Calculated properties

HSE06 predicts that Nb at the Hf position next to Sc at the Hf position in monoclinic hafnium oxide (charge -1, spin 1/2, about C1 symmetry, nucleus: Nb with 7 O at 1.96 to 2.28 Å, part of the defect and with the most spin) (remark: transition-metal guests' couplings missed their lab check; much of the isotropic part may be the PAW potential's error; the PAW potential put a test molecule's isotropic part far off; the orbital term is left out, and may be large) has a principal component of A(⁹³Nb) with the smallest absolute value of -25.1 MHz, a principal component of A(⁹³Nb) with the second-largest absolute value of -359 MHz, a largest-magnitude ⁹³Nb A-tensor eigenvalue of -366 MHz and a core-polarisation (CP) term in the isotropic HFCC of niobium-93 of -49.6 MHz.